| Crystal | Space group | System | Functional | Remark | ¹⁷O principal hyperfine coupling constant (smallest in magnitude) [MHz] | Oxygen-17 hyperfine interaction tensor eigenvalue with the middle absolute value [MHz] | ¹⁷O principal hyperfine coupling constant (largest in magnitude) [MHz] | Core-polarization contribution to the ¹⁷O isotropic hyperfine coupling constant [MHz] |
|---|---|---|---|---|---|---|---|---|
| alpha-quartz SiO2 | - | (C_Si–V_Si) defect complex, charge -3, spin 1/2, about C1 symmetry, nucleus: O with 2 Si at 1.60 to 1.62 Å, part of the defect, 3.67 Å from the atom with the most spin | HSE | HSE06, which gave the structure, may spread the hole too far | 0.21 | -0.25 | 0.27 | -0.02 |
| corundum (Al2O3) | - | Sb_Al center, charge -1, spin 1/2, about C3 symmetry, nucleus: O with 4 Al at 1.88 to 2.00 Å, 2.93 Å from the atom with the most spin, mean of 3 alike | HSE | - | -37.0 | -37.1 | -51.9 | 3.23 |
| baddeleyite (ZrO2) | - | Al_Zr center, charge 0, spin 1/2, about C1 symmetry, nucleus: O with 3 Zr at 2.05 to 2.20 Å, 2.77 Å from the atom with the most spin | HSE | a lower, rearranged state exists | -1.47 | -1.78 | -21.5 | 5.46 |
| bixbyite In2O3 | - | (Sn_In–V_In) defect complex, charge -1, spin 1/2, on the In site with 6 O at a mean 2.18 Å and the In site with 6 O at a mean 2.19 Å, about C1 symmetry, nucleus: O with 4 In at 2.17 to 2.26 Å, 2.73 Å from the atom with the most spin | HSE | this charge is never the stable one | 3.75 | 3.97 | -22.2 | 7.22 |
| HfSiO4 | I41/amd | vacancy of O next to a vacancy of O, charge +1, spin 1/2, about C2v symmetry, nucleus: O with 1 Si at 1.65 Å and 2 Hf at 2.10 to 2.25 Å, 3.81 Å from the atom with the most spin, mean of 2 alike | HSE | - | -2.62 | -2.75 | -7.15 | 0.54 |
| baddeleyite-type HfO2 | - | V_O center, charge -2, spin 1, on the O site with 4 Hf at a mean 2.20 Å, about C1 symmetry, nucleus: O with 4 Hf at 2.11 to 2.25 Å, 4.53 Å from the atom with the most spin | HSE | the ground state is unsure | -0.22 | -0.68 | -5.45 | 0.70 |
| beta-Ga2O3 | C2/m | N on O's site next to a vacancy of O, charge +2, spin 1/2, on the O site with 4 Ga at a mean 2.01 Å and the O site with 3 Ga at a mean 1.87 Å, about C1 symmetry, nucleus: O with 3 Ga at 1.84 to 1.96 Å, 2.96 Å from the atom with the most spin | HSE | - | -0.23 | -0.24 | -12.9 | 3.35 |
| alpha-quartz GeO2 | P3121 | vacancy of Ge, charge -1, spin 1/2, about C1 symmetry, nucleus: O with 2 Ge at 1.73 to 1.91 Å, part of the defect, 3.87 Å from the atom with the most spin | HSE | this charge is never the stable one | 0.17 | 0.18 | -0.30 | 0.01 |
| InGaZnO4 | P2/m, no. 10 | (Si_Ga–Zn_Ga) defect complex, Ga and Zn ordered in rows, charge +1, spin 1/2, about C1 symmetry, nucleus: O with 1 Ga at 1.94 Å and 2 Zn at 2.06 to 2.15 Å, with the most spin | HSE | - | 67.3 | 67.9 | -293 | 104 |
| B4 ZnO | - | (N_O–V_Zn) defect complex, charge 0, spin 1/2, about C1 symmetry, nucleus: O with 4 Zn at 1.96 to 2.02 Å, 3.0 Å from the atom with the most spin | HSE | this charge is never the stable one | -10.1 | -10.2 | -19.5 | 2.26 |
| sinoite (Si2N2O) | - | (Al_Si–H_i) defect complex, charge +1, spin 1/2, about C1 symmetry, nucleus: O with 2 Si at 1.60 to 1.64 Å, 2.64 Å from the atom with the most spin | HSE | - | -5.61 | -5.63 | -22.3 | 4.28 |